Calculated properties

Crystal, Symmetry, Case, Method, Remark, Overall ΔE per removed atom [eV]
LaF3(0001), -, "reaction La* + 3 F* + 3 Hdmae(g) → La vacancy + La(dmae)3(g) + 3 HF(g) (dmae = 2-dimethylaminoethoxide) at a top La atom (originally bonded to 9 F), 1.33 nm² cell", rev-vdW-DF2//r2SCAN+rVV10, r2SCAN+rVV10 missed its lab check on which materials etch, 5.94
"fluorinated monoclinic HfO2(-111), with 18.3 F per nm²", -, "reaction Hf* + 4 F* + Hdmae(g) → Hf vacancy + HfF3(dmae)(g) + HF(g) (dmae = 2-dimethylaminoethoxide) at a top Hf atom (originally bonded to 6 F; already out on the surface, 6.3 Å from its lattice site), in a rebuilt form of the surface, 1.31 nm² cell", RPBE//r2SCAN+rVV10, "r2SCAN+rVV10 missed its lab check on which materials etch; the surface has many rebuilt forms, and lower ones may exist; the surface is metastable, as it has a lower form", 1.04
SnF4(001), -, "reaction Sn* + 4 F* + N2H4(g) → Sn vacancy + SnF4(N2H4)(g) at a top Sn atom (originally bonded to 6 F), 1.65 nm² cell", rev-vdW-DF2//r2SCAN+rVV10, not checked against measurements, 1.99
solid Sc2O3, Ia-3, etch reaction 1/2 Sc2O3(s) + 3 Hhfac(g) → Sc(hfac)3(g) + 1.5 H2O(g), rev-vdW-DF2//r2SCAN+rVV10, only r2SCAN+rVV10 has a lab check's verdict; the last uptake includes an O atom's return to its site, -0.47
ZrF4 in the amorphous phase, -, "reaction Zr* + 4 F* + 2 SiH4(g) → Zr vacancy + ZrH2F2(g) + 2 SiH3F(g) at a top Zr atom (originally bonded to 6 F), surface unit cell of 1.39 nm²", rev-vdW-DF2//r2SCAN+rVV10, r2SCAN+rVV10 missed its lab check on which materials etch; one site of one small amorphous model, 4.74
solid MnCl2, R-3m, etch reaction MnCl2(s) + 2 HBr(g) → MnBr2(g) + 2 HCl(g), rev-vdW-DF2//r2SCAN+rVV10, only r2SCAN+rVV10 has a lab check's verdict, 1.72
ScF3(100) at its fivefold site, -, "reaction Sc* + 3 F* + 2 PEt3(g) → Sc vacancy + ScF3(PEt3)2(g) at a top Sc atom (originally bonded to 5 F), 1.62 nm² cell", RPBE//r2SCAN+rVV10, not checked against measurements; includes a rearrangement of the surface; the vacancy's form may be peculiar to r2SCAN+rVV10, 3.08
HfOF2 in the amorphous phase, -, "reaction Hf* + 4 F* + SiH4(g) → Hf vacancy + HfHF3(g) + SiH3F(g) at a top Hf atom (originally bonded to 6 F), surface unit cell of 1.39 nm²", rev-vdW-DF2//r2SCAN+rVV10, r2SCAN+rVV10 missed its lab check on which materials etch; one site of one small amorphous model, 3.23
Ni bulk, Fm-3m, etch reaction Ni(s) + 2 HCl(g) + 2 N2H4(g) → NiCl2(N2H4)2(g) + H2(g), rev-vdW-DF2//r2SCAN+rVV10, only r2SCAN+rVV10 has a lab check's verdict; another spin state is close in energy, -1.57
solid InF3, R-3c, etch reaction InF3(s) + 3 H2O(g) → In(OH)3(g) + 3 HF(g), HSE06-D3(BJ)//r2SCAN+rVV10, only r2SCAN+rVV10 has a lab check's verdict, 4.13
solid AlF3, R-3c, etch reaction AlF3(s) + 2 CF3COOH(g) → AlF(CF3COO)2(g) + 2 HF(g), HSE06-D3(BJ)//r2SCAN+rVV10, only r2SCAN+rVV10 has a lab check's verdict, 3.06
fluorinated (110) surface of rutile SnO2 bearing 9.3 F atoms per nm², -, "reaction Sn* + 4 F* + CH3CN(g) → Sn vacancy + SnF4(CH3CN)(g) at a top Sn atom (originally bonded to 5 O and 1 F), surface unit cell of 1.29 nm²", HSE06-D3(BJ)//r2SCAN+rVV10, not checked against measurements; sensitive to the slab's thickness, 4.96
SrF2(111), -, "reaction Sr* + 2 F* + PMe3(g) → Sr vacancy + SrF2(PMe3)(g) at a top Sr atom (originally bonded to 7 F), 1.29 nm² cell", r2SCAN+rVV10, not checked against measurements, 6.01
bulk ZnF2, P42/mnm, etch reaction ZnF2(s) + Htfac(g) → ZnF(tfac)(g) + HF(g) (tfac = trifluoroacetylacetonate), HSE06-D3(BJ)//r2SCAN+rVV10, only r2SCAN+rVV10 has a lab check's verdict, 2.07
fivefold site of FeF3(01-12), -, "reaction Fe* + 3 F* + 3 Al(CH3)3(g) → Fe vacancy + Fe(CH3)3(g) + 3 AlF(CH3)2(g) at a top Fe atom (originally bonded to 5 F), surface unit cell of 1.33 nm²", HSE06-D3(BJ)//r2SCAN+rVV10, r2SCAN+rVV10 missed its lab check on which materials etch; its electronic state is in doubt, 2.67
bulk CuCl, F-43m, etch reaction CuCl(s) + Htfac(g) → Cu(tfac)(g) + HCl(g) (tfac = trifluoroacetylacetonate), RPBE//r2SCAN+rVV10, only r2SCAN+rVV10 has a lab check's verdict, 1.63
MgF2(110), -, "reaction Mg* + 2 F* + 2 CH3CN(g) → Mg vacancy + MgF2(CH3CN)2(g) at a top Mg atom (originally bonded to 5 F), 1.58 nm² cell", rev-vdW-DF2//r2SCAN+rVV10, not checked against measurements, 3.77
CuCl2 surface with (001) orientation, -, "reaction Cu* + 2 Cl* + 2 HNMe2(g) → Cu vacancy + Cu(NMe2)2(g) + 2 HCl(g) at a top Cu atom (originally bonded to 4 Cl), surface unit cell of 1.67 nm²", RPBE//r2SCAN+rVV10, r2SCAN+rVV10 missed its lab check on which materials etch; a lower magnetic state may exist; its electronic state is in doubt, 2.36
clean MgO(100) slab, -, "reaction Mg* + 2 HCl(g) + 2 NMe3(g) → Mg vacancy holding 2 H + MgCl2(NMe3)2(g) at a top Mg atom (originally bonded to 5 O), surface unit cell of 1.41 nm²", r2SCAN+rVV10, not checked against measurements, -1.62
amorphous GaF3, -, "reaction Ga* + 3 F* + 2 C2H6(g) → Ga vacancy + GaF(C2H5)2(g) + 2 HF(g) at a top Ga atom (originally bonded to 5 F), 1.39 nm² cell", RPBE//r2SCAN+rVV10, r2SCAN+rVV10 missed its lab check on which materials etch; one site of one small amorphous model, 3.38
bulk ZnCl2, Pna21, etch reaction ZnCl2(s) + SMe2(g) → ZnCl2(SMe2)(g), r2SCAN+rVV10, -, 0.73
BaF2 surface with (111) orientation, -, "reaction Ba* + 2 F* + CH3OH(g) → Ba vacancy + BaF(OCH3)(g) + HF(g) at a top Ba atom (originally bonded to 7 F), surface unit cell of 1.48 nm²", r2SCAN+rVV10, this method missed its lab check on which materials etch, 6.75
bulk CaF2, Fm-3m, etch reaction CaF2(s) + HCOOH(g) → CaF(HCOO)(g) + HF(g), rev-vdW-DF2//r2SCAN+rVV10, only r2SCAN+rVV10 has a lab check's verdict, 3.77